First-principles data

r²SCAN+rVV10 predicts that Zr(NEtMe)4 adsorbed on dried amorphous SiO2, with strained, exposed Si and 1.4 free OH per nm² (coverage 0.69 per nm², intact) (remark: one small patch, and a learned potential made the glass; the surface is metastable, as it has a lower form; at best metastable, as a reacted form is lower in r2SCAN+rVV10) has a shortest bond from adsorbate Zr to surface O of 2.36 Å, a shortest bond from adsorbate N to surface Si of 1.82 Å, a largest change in Zr-N bond length on adsorption of 0.342 Å, a largest change in C-N bond length on adsorption of 0.039 Å and a largest change in C-H bond length on adsorption of -0.012 Å.

r²SCAN+rVV10 predicts that Zr(OMe)4 adsorbed on hydroxylated α-Al2O3(0001), with 15.3 bridging OH per nm² (undissociated, 0.73 molecules/nm²) has a shortest bond from adsorbate Zr to surface O of 2.42 Å, a shortest hydrogen bond (O-H···O, from the surface's H to the acceptor) of 1.61 Å, a largest change in Zr-O bond length on adsorption of 0.152 Å and a largest change in C-O bond length on adsorption of 0.013 Å.

vdW-DF2 predicts that Zr(NMe2)4 adsorbed on Ru(0001), with a quarter layer of O in hcp hollows (2×2) (undissociated, 0.99 molecules/nm²) has a shortest bond from adsorbate Zr to surface O of 2.22 Å.

rev-vdW-DF2 predicts that Zr(NMe2)4 adsorbed on Mo(110), with half a layer of O in threefold hollows (2×1) (undissociated, 0.89 molecules/nm²) (remark: partly dissociated, with a bond stretched by over 18%) has a shortest bond from adsorbate Zr to surface O of 2.21 Å.

r²SCAN+rVV10 predicts that ZrCl$_4$ adsorbed on germanium (100)-(2×1) with one OH and one H on every dimer, the OH groups lined up on the same side of the row (undissociated, 0.78 molecules/nm²) (remark: at best metastable, as a reacted form is lower in r2SCAN+rVV10) has a shortest bond from adsorbate Zr to surface O of 2.31 Å and a largest change in Zr-Cl bond length on adsorption of 0.121 Å.